{"compound": "the gas-phase abstraction WOF4 + GeH3 → WOF3 + GeH3F", "method": "ωB97M-V//ωB97X-D3(BJ)", "remark": "this method missed its lab check on activation energies; strong spin-orbit coupling is left out", "enthalpy barrier at 298 K with respect to the free reactants on the doublet potential energy surface [kJ/mol]": 26.2}